Q: What does r²SCAN+SOC give for a Ta-for-Ti substitution in Ti2Rh6B (titanium rhodium boride) (Fm-3m, No. 225) (substituted fraction x = 1/8)?
A: The energy of substitution is 0.33 eV.

Q: What does DFT-PBEsol give for a Ge-for-Si substitution in Cu4NiS7Si2 (P1, No. 1) (substituted fraction x = 1/4)?
A: The energy of substitution is 0.78 eV.

Q: What does DFT-HSE06 give for a Ti-for-Nb substitution (site 2 of 2) in intermetallic NbIr (Pmma, No. 51) (substituted fraction x = 1/12) (remark: doubtful: the cells may differ in a second way, such as a distortion that only some of them made, so their differences needn't come from the stated change)?
A: The energy of substitution is -1.36 eV.

Task: estimate the r²SCAN+rVV10+SOC result for a Cu-for-Pt substitution in Ca3Pt6PdB2 (calcium platinum palladium boride) (C2/m, No. 12) (substituted fraction x = 1/18) (remark: doubtful: it includes the strain energy of another functional's geometry).
Answer: energy of substitution 1.03 eV

Q: What does DFT-PBEsol give for a Ni-for-Si substitution in V5MnSi2 (vanadium manganese silicide) (P-4m2, No. 115) (substituted fraction x = 1/8)?
A: The energy of substitution is 2.11 eV.

Q: What does DFT-r2SCAN give for a Fe-for-Pt substitution in intermetallic Ru5Pt4 (I4/mmm, No. 139) (substituted fraction x = 1/12)?
A: The energy of substitution is 0.14 eV.

Task: estimate the DFT-PBEsol result for Ce substituting for Sc in wolframite-type ScNbO4 (P2/c) (1 in 4).
Answer: energy of substitution 1.00 eV

Task: estimate the PET-MAD-S 1.6 (machine-learned potential) result for an In-for-Sn substitution (site 6 of 7) in Sn7Si9 (tin silicide) (Pmm2, No. 25) (substituted fraction x = 1/14).
Answer: energy of substitution 0.02 eV

Q: What does PET-OMat-S (machine-learned potential) give for a Ti-for-Ag substitution in chalcopyrite silver indium sulfide (substituted fraction x = 1/8)?
A: The energy of substitution is -0.37 eV.

Task: estimate the DFT-HSE06 result for a S-for-C substitution in rhombohedral nickel carbide (substituted fraction x = 1/8) (remark: doubtful: it includes the strain energy of another functional's geometry).
Answer: energy of substitution -0.36 eV

Q: What does BEEF-vdW give for Ga substituting for Ge in HfCoGe (P4/nmm) (1 in 8)?
A: The energy of substitution is 0.56 eV.

Task: estimate the BEEF-vdW result for a Hf-for-Mg substitution in magnesium oxide (substituted fraction x = 1/27) (remark: doubtful: it includes the strain energy of another functional's geometry).
Answer: energy of substitution 4.78 eV

Q: What does DFT-PBEsol give for Si substituting for P in GaAl4P4As (I-4) (1 in 16)?
A: The energy of substitution is 2.45 eV.

Q: What does optB88-vdW give for a La-for-Y substitution (next to 3 P and 3 Te) in P3SeTe4Y8 (R-3m, No. 166) (substituted fraction x = 1/16) (remark: doubtful: it includes the strain energy of another functional's geometry)?
A: The energy of substitution is 0.04 eV.

Task: estimate the SevenNet-l3i5 (machine-learned potential) result for a Na-for-Ca substitution (9-fold site) in intermetallic Ca5Cu2Cd (Fmmm, No. 69) (substituted fraction x = 1/20).
Answer: energy of substitution 0.55 eV

Task: estimate the rVV10 result for a W-for-Ta substitution in HfTaSe (hafnium tantalum selenide) (P4/nmm, No. 129) (substituted fraction x = 1/8).
Answer: energy of substitution 0.14 eV

Task: estimate the DFT-PBEsol result for a Cu-for-Zn substitution in intermetallic BaCaZn (P4/nmm, No. 129) (substituted fraction x = 1/8).
Answer: energy of substitution 0.52 eV

Q: What does r²SCAN+rVV10 give for Ir substituting for W in tetragonal WO3 (P4/ncc) (1 in 8) (remark: doubtful: it includes the strain energy of another functional's geometry)?
A: The energy of substitution is 7.66 eV.

Q: What does WC give for a Bi-for-Sb substitution (13-fold site) in Ti2Fe3Sb2 (titanium iron antimonide) (R3m, No. 160) (substituted fraction x = 1/8) (remark: doubtful: it includes the strain energy of another functional's geometry)?
A: The energy of substitution is 1.51 eV.

Q: What does DFT-PBEsol give for Pb substituting for Cu (6-fold site) in CaCu4P2 (R-3m) (1 in 16)?
A: The energy of substitution is 2.73 eV.

Task: estimate the PET-MAD-S 1.6 (machine-learned potential) result for a Si-for-P substitution in As2B4PSb (Pmm2, No. 25) (substituted fraction x = 1/8).
Answer: energy of substitution 0.96 eV

Task: estimate the SevenNet-l3i5 (machine-learned potential) result for a Nb-for-Ti substitution in α-Cr2Ti (substituted fraction x = 1/8).
Answer: energy of substitution 0.36 eV

Q: What does DFT-r2SCAN give for a Ge-for-Ni substitution in ilmenite-type nickel titanate (substituted fraction x = 1/8) (remark: not the ground state)?
A: The energy of substitution is 1.43 eV.

Q: What does DFT-HSE06 give for an In-for-Sb substitution in filled skutterudite Ru4Sb12Sr (substituted fraction x = 1/24)?
A: The energy of substitution is 0.99 eV.

Q: What does MACE-MPA-0 (machine-learned potential) give for Pt substituting for Ru in YRuIn3 (Pm-3m) (1 in 6)?
A: The energy of substitution is -1.19 eV.

Q: What does N12 give for a Cu-for-Ni substitution in rutile-type nickel fluoride (substituted fraction x = 1/8) (remark: doubtful: it includes the strain energy of another functional's geometry)?
A: The energy of substitution is 0.73 eV.

Task: estimate the DFT-HSE06 result for a Rh-for-Ga substitution in TlSe-type GaInTe2 (substituted fraction x = 1/8).
Answer: energy of substitution 1.38 eV

Task: estimate the DFT-r2SCAN result for an Ir-for-Ge substitution in α-cristobalite germanium dioxide (substituted fraction x = 1/8) (remark: doubtful).
Answer: energy of substitution 5.45 eV

Q: What does DFT (LDA) give for Te substituting for Se in Sc5SeS4 (R-3m) (1 in 4) (remark: doubtful: it includes the strain energy of another functional's geometry)?
A: The energy of substitution is 1.33 eV.

Task: estimate the r²SCAN+D3(BJ) result for a Mo-for-vanadium substitution (site 2 of 2) in C14 V2Zr (substituted fraction x = 1/24).
Answer: energy of substitution -0.64 eV

Q: What does MACE-MPA-0 (machine-learned potential) give for a S-for-N substitution (next to 3 Hf and 3 Sc) in Sc5Hf3N8 (scandium hafnium nitride) (R-3m, No. 166) (substituted fraction x = 1/16)?
A: The energy of substitution is 2.33 eV.

Q: What does r²SCAN+D3(BJ)-ATM give for a Mo-for-Ta substitution in intermetallic TaZnAl2 (P4/mmm, No. 123) (substituted fraction x = 1/8)?
A: The energy of substitution is 0.40 eV.